Calculated properties

Ag3SbTe4 (#12) was studied in HISS, where its density of states within about 0.4 eV of the Fermi energy equals 0.362 states/eV per atom.
Within rev-vdW-DF2, silicon monoselenide (SiSe) (#36) is found to have a computed electronic band gap of 0.7 eV.
A neutral Al antisite on the As site (AlAs) (next to 4 Ga) in ordered Ga1.5Al0.5NAs (#6) (relative to the pure elements, supercell of 32 atoms) was studied in HSE06 (remark: doubtful: it includes the strain energy of another functional's geometry), where its E_f equals -0.3 eV.
Ni2InSn3 (#224) was studied in r2SCAN (remark: doubtful), where its energy of mixing ΔE_mix (reference states: NiSn2 and NiIn2, both in space group Fm-3m) equals -33.45 meV atom⁻¹.
A neutral In vacancy (site 2 of 5) in In5Ga2P4As3 (Cm) (42-atom cell, from the pure elements) was studied in r2SCAN+D3(BJ) (remark: doubtful), where its E_f equals 4.0 eV.
Within r2SCAN, a neutral Ta antisite on the Hf site (TaHf) in HfTa3C4 (#65) (relative to the pure elements, supercell of 32 atoms) is found to have an E_f of 1.0 eV.
Within WC, MgZn2N2 (11-20) (#164) (slab thickness = 9.9 Å) is found to have an electron affinity χ of 3.8 eV.
ordered Sb2Se0.5Te2.5 (#160) was studied in v2-sregTM, where its computed widest gap in the density of states around EF equals 0.317 eV and its computed energy separation between the highest filled and lowest empty states equals 0.317 eV.
Ba2TiRuO6 (P4/mmm) was studied in r2SCAN, where its density of states within about 0.4 eV of the Fermi energy equals 0.173 states/eV per atom, its spin polarization near EF equals -50.74 % and its maximum site-projected spin moment equals 1.116 μB.
Within LDA+U, Ca2ZnO3 (#71) is found to have a B0 of 145 GPa.
Pd3CuAu4 (#65) was studied in r2SCAN, where its ΔEf equals -0.1 eV per atom.
Within HSE06, a Se atom occupying a Cl lattice site (SeCl) (2-fold site) in tetragonal cesium strontium chloride (substitution level 1/18) is found to have a lattice parameter along the a axis of 7.907 angstrom, a cell length c of 5.836 angstrom, a ⟨dNN⟩ (dopant site, 2-fold coordination) of 3.049 angstrom and a ΔV/V (per-atom volumes) of 1.154 %.
NbMo6 (10-10) (#148) (slab thickness = 6.8 Å) was studied in HSE06, where its computed electronic band gap equals 0.0 eV.
lonsdaleite (C) (P63/mmc) was studied in AM05, where its CBM effective mass equals 0.36 m0. In the lab, C (diamond, Fd-3m) shows an electron mass of 0.386 m_e (single crystal, conductivity, time-resolved cyclotron resonance).
Within HISS, IrPdCuGa (#216) is found to have a density of states within about 0.2 eV of the Fermi energy of 0.247 states/eV per atom and a ⟨vF⟩ of 7.920 10⁵ m/s.
cubic dititanium carbide was studied in optB88-vdW, where its density of states within about 0.4 eV of the Fermi energy equals 0.564 states/eV per atom.
La6AgGa (I4/mmm) was studied in r2SCAN, where its ΔEf equals -0.2 eV per atom.
Within HSE06, a Ni atom occupying a Ru lattice site (Ni_Ru) in V2MoRu (#123) (substitution level 1/8) is found to have a density of states within about 0.4 eV of the Fermi energy of 0.418 states/eV per atom.
Cs2NaCrF6 (110) (#225) (slab thickness = 6.1 Å) was studied in HSE06, where its net magnetic moment μ equals 0.3 μB/atom.
Sc6Ga2N (#225) was studied in HSE06, where its computed electronic band gap equals 0.0 eV.
Within r2SCAN+rVV10, IrCo2Ni (11-20) (#187) (slab thickness = 7.8 Å) is found to have a density of states within about 0.2 eV of the Fermi energy of 0.912 states/eV per atom, a spin polarization near EF of -62.85 % and a maximum site-projected spin moment of 2.196 μB.
A (010)-oriented surface of titanium orthosilicate (TiSiO4) (#14) (slab thickness = 8.8 Å) was studied in HISS, where its electron affinity χ equals 4.8 eV.
Ni3Sn (P63/mmc) was studied in vdW-DF3-opt2, where its density of states within about 0.4 eV of the Fermi energy equals 0.810 states/eV per atom.
Within optB86b-vdW, a (001) film of Pb3S2Br2 (about 8 Å thick (on the ordered crystal's own axes), with I for the outermost Br) is found to have a VBM depth below vacuum of 5.5 eV.
Within SCAN, Ga substituting for Ge in Nb2BGe (P63/mmc) (1 in 8) is found to have a density of states within about 0.4 eV of the Fermi energy of 0.432 states/eV per atom.
Zn3Sb2O6 (#14) was studied in LDA, where its mh* (harmonic average over directions) equals 3.148 m0.
Within LDA, Ca2H3Br (10-10) (#164) (slab thickness = 10.0 Å) is found to have a computed electronic band gap of 1.8 eV.
Within HSE06, Pb substituting for Si in Sr5Ge2Si (I4/mcm) (1 in 4) (remark: doubtful: it includes the strain energy of another functional's geometry) is found to have an energy of substitution of -1.1 eV.
Within r2SCAN, NaGdSe2 (11-20) (#166) (slab thickness = 4.1 Å) is found to have a net magnetic moment μ of 1.8 μB/atom.
ordered ZrSi0.5Ge0.5O4 (#119) was studied in PBEsol, where its Debye temperature from elastic constants equals 633.3 K.
Ag2IrF6 (#162) was studied in LAK (remark: doubtful: it includes the strain energy of another functional's geometry), where its ΔEf equals -1.7 eV per atom.
The (101) surface of Ta2Nb2Mn (I4/mmm) (12.4 Å film) was studied in r2SCAN, where its mean nearest-neighbour distance equals 2.646 angstrom, its slab thickness between the outermost nuclei equals 11.38 angstrom and its shortest interatomic distance equals 2.391 angstrom.